{"formula": "Zr6N", "sg": "P-31m", "case": "uniaxial strain ∥ [11-20]: +1%", "xc": "r2SCAN", "density of states within about 0.2 eV of the Fermi level [states/eV per atom]": 0.767, "energy relative to the unstrained cell [meV/atom]": 0.949, "uniaxial stress, positive in tension [GPa]": 1.515}
{"formula": "ordered Mg1.5Zn0.5Pd", "sg": "Cmmm", "xc": "r2SCAN", "density [g/cm³]": 6.024, "mean distance to the nearest neighbour [Å]": 2.729, "lattice constant a [Å]": 4.431, "lattice constant b [Å]": 13.36, "lattice constant c [Å]": 3.269, "mean distance from the Pd site to its 14 nearest neighbours [Å]": 2.940}
{"formula": "Sn2CdNa6", "sg": "C2/m", "xc": "MACE-MPA-0 (machine-learned potential)", "lowest optical phonon at the zone centre (negative if imaginary) [cm⁻¹]": 37.57}
{"formula": "Co2Pt5Ni3", "sg": "C2/m", "case": "+1.6% biaxial strain in the (001) plane", "xc": "PBEsol", "volume [Å³ per atom]": 13.1}